Computed values

B3LYP-D4/C-PCM run on second transition state in the aqueous cleavage of the Ge-N bond of Ge(OH)3-NH2 (a cluster model of the oxidised surface of a nitride of Ge) by HF with H3O⁺, 3 further explicit waters, etchant at 1 mol/L, its parts already together, associative path; at this point: Ge-N breaks finished: Ge(central)–N(leaving) bond length = 2.925 angstrom, magnitude of the unstable-mode frequency = 160 cm^-1
DFT-LDA run on GaN (wurtzite), Sc content 8.33% of cation sites, (0001) film, in-plane biaxial strain 0%, a single quasi-random Ga44Sc4N48 configuration (remark: not checked against measurements) finished: lattice parameter a = 3.180 angstrom, unit-cell edge c = 5.151 angstrom
harmonic transition-state theory on r²SCAN+rVV10//rev-vdW-DF2 run on the reaction O2* → 2 O* on Ru(0001) precovered with 5.9 C2H5 per nm², 1.02 nm² cell (remark: the same calculation in rev-vdW-DF2 missed its lab check on clean surfaces' barriers; an adsorbed state may be short-lived; no saddle was found on the path) finished: log10(k_f/s⁻¹) at 200 °C = 13.0, log10(k_f/s⁻¹) at 300 °C = 13.1, log10(k_f/s⁻¹) at 400 °C = 13.1
ωB97M-V//ωB97X-D3(BJ) run on gaseous La(SH)2, name: bis(sulfanyl)lanthanum (remark: a ground state's spin is unsure) finished: ΔE_relax (anion, neutral geometry → anion geometry) = -0.21 eV
DFT-LDA run on Sn-doped, O-deficient polar orthorhombic Pca2_1 HfO2 with Sn on 3.12% of cation sites and uncompensated vacancies on 3.12% of O sites, zero stress, single Hf31SnO62 SQS, single domain, axis 1 ∥ long axis, axis 3 ∥ P (fluorite reference) (remark: not checked against measurements) finished: elastic stiffness C44 = 90 GPa, elastic stiffness C55 = 95 GPa, elastic stiffness C66 = 126 GPa
optB88-vdW//rev-vdW-DF2 run on TiBr4* on Si-terminated C54-TiSi2(111) precovered by Ti* at 17.6 nm⁻², supercell area of 1.36 nm² (remark: the same calculation in rev-vdW-DF2 missed its lab check on clean surfaces; the program warned about an electronic state; it may split as it lands) finished: adsorption energy E_ads (negative = bound) = -6.00 eV
r²SCAN run on Rh in Fm-3m, #225, interstitial O paired with Al substituting for Rh, 3.22 Å pair in a 108-site cell, 2 host atoms common to both first shells, O–Rh coordination number 4 finished: change in total relaxation volume on association of the two defects = 0.1 Å3, largest shift in position of any host atom = 0.27 angstrom, Bader charge on Al = 2.04 e, minimum Al-Rh distance = 2.65 angstrom, off-center displacement of Al = 0.04 angstrom, Bader charge on O = -0.85 e
harmonic transition-state theory on RPBE//rev-vdW-DF2 run on CH3NCH* dissociation to CH3NC* + H* on Ni-terminated δ-Ni2Si(100) (cell axes ordered b < a < c) finished: log10(k_f/s⁻¹) at 200 °C = 2.9, log10(k_f/s⁻¹) at 300 °C = 4.8, log10(k_f/s⁻¹) at 400 °C = 6.2, log₁₀(k_−1/s⁻¹), reverse step, per site with θ = 1 for each reacting adsorbate, T = 300 °C = 5.4
HSE06 ΔSCF on r²SCAN+rVV10 geometries run on Si(100)-(2×1) with the dangling bond of every dimer atom saturated by one H, O atom (in C5H3F6O2; bonded to C, and to Si of the surface; accepting an H bond from O) of reacted hexafluoroacetylacetone (enol) (turned into C5H3F6O2 (with H from the slab, on Si)), coverage 0.85 × 10¹⁴ cm⁻² (remark: not checked against measurements; other products may be lower) finished: core-level O 1s binding-energy shift (relative to O bonded to C in gaseous Hhfac) = -1.89 eV
ωB97M-V/SMD//B3LYP-D4 run on the aqueous oxidation of the Si-Ge bond of SiH2(OH)-Ge(SiH3)3 (a cluster model of SiGe) by H2O2, 3 further explicit waters, etchant at 1 mol/L, multistep oxidation (remark: this method missed its lab check) finished: ΔG_RC relative to isolated reactants (T = 25 °C) = 22.9 kJ mol⁻¹, ΔG for forming the first intermediate, an adduct, from the separate reactants at 25 °C = 75.4 kJ mol⁻¹, Gibbs free energy of the second intermediate (adduct) relative to the separated reactants at 25 °C = 34.7 kJ mol⁻¹, Gibbs energy of the third transition state relative to the separated reactants (Ge-O forms, Si-Ge breaks, O-O breaks and 2 H transfers, 25 °C) = 93.6 kJ/mol, product-complex free energy at 25 °C, referenced to the free reactants = -414.6 kJ mol⁻¹
HSE run on Si dangling bond (backed by two Ge and one Si) with As in place of the Si near the interface of HfO2/SiO2 on Si0.75Ge0.25(001) strained to Si, lower Si0.75Ge0.25 (001) face against SiO2, interface 4, 0.6 Å into Si0.75Ge0.25 (remark: one site in one model; shallow levels aren't counted) finished: lowest-energy charge state over the entire Si0.75Ge0.25 bandgap = 0.00 e
r²SCAN+rVV10 run on free-standing SnO2 in the rutile structure (P42/mnm, (101) slab, thickness = 7 cation layers), unpassivated (remark: not checked against measurements) finished: ECN of cation layer 1 from each surface, averaged over the two sides = 4.8, ECN of cation layer 2 from each surface, averaged over the two sides = 6.0, ECN of cation layer 3 from each surface, averaged over the two sides = 6.0, ECN of cation layer 4 from each surface, averaged over the two sides = 6.0